Computed values

Crystal & Symmetry & System & Method & Result \\
\hline
orthorhombic SiSn & Imm2, #44 & [001] axis strained by -4.5%, remaining dimensions unchanged & DFT (r2SCAN) & average nearest-neighbour interatomic distance 2.453 Å; shortest Si–neighbor distance in the first coordination shell 2.344 Å; first-shell Si bond distance (max.) 2.584 Å \\
tetragonal BaCu$_3$In & I4mm, #107 & same cell size and shape as BaAg$_3$In & DFT (r2SCAN) & average nearest-neighbour interatomic distance 2.816 Å; first-shell ⟨d⟩ at the Cu site 2.732 Å \\
cubic PtRh$_3$ & Pm$\bar{3}$m, #221 & - & DFT (r2SCAN) & average nearest-neighbour interatomic distance 2.711 Å; unit-cell edge length a 3.835 Å; average distance from the Rh site to its 12 nearest neighbors 2.711 Å \\
triclinic Sb$_2$Se$_3$ (antimony selenide) & P$\bar{1}$, #2 & same cell size and shape as Sb$_2$S$_3$ & rVV10 & average nearest-neighbour interatomic distance 2.643 Å; average distance from the Se site to its 2 nearest neighbors 2.661 Å \\
orthorhombic LaScO3 & Pnma & +2.4% uniaxial strain along [010], other dimensions held & DFT (r2SCAN) & average nearest-neighbour interatomic distance 2.171 Å; shortest Sc–neighbor distance in the first coordination shell 2.102 Å; first-shell Sc bond distance (max.) 2.155 Å \\
trigonal Cr$_6$N & P$\bar{3}$1m, #162 & same cell size and shape as Cr$_6$O & DFT (r2SCAN) & average nearest-neighbour interatomic distance 1.910 Å; average distance from the N site to its 6 nearest neighbors 1.910 Å \\
orthorhombic Nb$_5$Ir & Cmmm, #65 & same cell size and shape as V$_5$Ir & DFT (r2SCAN) & average nearest-neighbour interatomic distance 2.547 Å; first-shell ⟨d⟩ at the Nb site 2.672 Å \\
Sn2ZnN & P63/mmc & on the lattice of Ti2ZnN & DFT (r2SCAN) & average nearest-neighbour interatomic distance 2.325 Å; average distance from the Sn site to its 3 nearest neighbors 2.240 Å \\
tetragonal Ag$_2$CuIn & I4/mmm, #139 & same cell size and shape as Pd$_2$CuIn & DFT (r2SCAN) & average nearest-neighbour interatomic distance 2.737 Å; average distance from the Ag site to its 12 nearest neighbors 2.790 Å \\
Zr2CSn & R-3m & on the lattice of Ti2CSn & DFT (r2SCAN) & average nearest-neighbour interatomic distance 2.378 Å; average distance from the Zr site to its 3 nearest neighbors 2.209 Å \\
trigonal KPtO$_6$I & P312, #149 & +1.5% (11$\bar{2}$0) biaxial strain, out-of-plane dimension fixed & DFT (r2SCAN) & average nearest-neighbour interatomic distance 2.023 Å; shortest I–neighbor distance in the first coordination shell 1.917 Å; first-shell I bond distance (max.) 1.919 Å \\
MgHfF6 & R-3 & on the lattice of MgTiF6 & DFT (PBEsol) & average nearest-neighbour interatomic distance 1.972 Å; average distance from the Hf site to its 6 nearest neighbors 1.994 Å \\
cubic TiAuGa & F$\bar{4}$3m, #216 & same cell size and shape as HfAuGa & DFT (r2SCAN) & average nearest-neighbour interatomic distance 2.695 Å; average distance from the Ti site to its 4 nearest neighbors 2.695 Å \\
monoclinic Ba$_3$SSe$_2$ & C2/c, #15 & same cell size and shape as Pb$_3$SSe$_2$ & DFT (PBEsol) & average nearest-neighbour interatomic distance 2.991 Å; average distance from the Ba site to its 6 nearest neighbors 3.020 Å \\
tetragonal Zn$_5$Se$_4$Te & I$\bar{4}$m2, #119 & +2% (100) biaxial strain, out-of-plane dimension fixed & hybrid DFT (HSE06) & average nearest-neighbour interatomic distance 2.523 Å; shortest Te–neighbor distance in the first coordination shell 2.643 Å; first-shell Te bond distance (max.) 2.654 Å \\
ScZrCoZn & P4mm & +4.5% shear strain between [001] and [100] & DFT (r2SCAN) & average nearest-neighbour interatomic distance 2.745 Å; shortest Zn–neighbor distance in the first coordination shell 2.833 Å; first-shell Zn bond distance (max.) 3.315 Å \\
monoclinic Sn$_5$STe$_4$ & C2/m, #12 & same cell size and shape as Pb$_5$STe$_4$ & DFT (r2SCAN) & average nearest-neighbour interatomic distance 3.066 Å; average distance from the Sn site to its 6 nearest neighbors 3.217 Å \\
rhombohedral CaHgCl$_2$ & R$\bar{3}$m, #166 & +1.12% shear deformation between [0001] and [11$\bar{2}$0] & DFT (r2SCAN) & average nearest-neighbour interatomic distance 3.039 Å; shortest Cl–neighbor distance in the first coordination shell 2.739 Å; first-shell Cl bond distance (max.) 2.739 Å \\
cubic Li$_2$MgCd & Fm$\bar{3}$m, #225 & same cell size and shape as Li$_2$MgIn & DFT (r2SCAN) & average nearest-neighbour interatomic distance 2.890 Å; average distance from the Cd site to its 8 nearest neighbors 2.890 Å \\
rhombohedral Sn$_3$MgSe$_2$Te$_2$ & R3m, #160 & same cell size and shape as Pb$_3$MgSe$_2$Te$_2$ & DFT (PBEsol) & average nearest-neighbour interatomic distance 2.981 Å; average distance from the Sn site to its 6 nearest neighbors 3.113 Å \\
rhombohedral Ag$_3$AuSe$_2$ & R32, #155 & [11$\bar{2}$0] axis strained by +2%, remaining dimensions unchanged & DFT (r2SCAN) & average nearest-neighbour interatomic distance 2.650 Å; shortest Au–neighbor distance in the first coordination shell 2.476 Å; first-shell Au bond distance (max.) 2.476 Å \\
wurtzite CdS & P63mc & +2.25% shear strain between [0001] and [1-100] & DFT (r2SCAN) & average nearest-neighbour interatomic distance 2.546 Å; shortest Cd–neighbor distance in the first coordination shell 2.546 Å; first-shell Cd bond distance (max.) 2.553 Å \\
WRe2S5Te & P3m1 & on the lattice of WTa2S5Te & r2SCAN+D3(BJ) & average nearest-neighbour interatomic distance 2.442 Å; first-shell ⟨d⟩ at the Re site 2.382 Å \\
tetragonal K$_2$Ca$_2$BiAs & P4mm, #99 & +1.5% (001) biaxial strain, out-of-plane dimension fixed & DFT (r2SCAN) & average nearest-neighbour interatomic distance 3.200 Å; shortest Bi–neighbor distance in the first coordination shell 3.199 Å; first-shell Bi bond distance (max.) 3.472 Å \\